Simulation summary

Task: estimate the r²SCAN+rVV10 result for the reaction NH3(g) + Cl* → NH2* + HCl(g) (exchange with a surface group; the molecule's H atom bonds to the surface group's Cl atom, and the rest of the molecule stays on the surface) at a surface In atom on otherwise clean InN(10-10) (a neighbouring N bears H, 1.61 nm² cell) (remark: the saddle covers only part of the step; the saddle may be that of another motion).
Answer: H-Cl distance at the transition state (a bond that the reaction forms) 3.73 Å, N-H distance at the transition state (a bond that the reaction breaks) 1.01 Å, In-Cl distance at the transition state (a bond that the reaction breaks) 2.51 Å and lower bound on the transition state's imaginary frequency 84 cm-1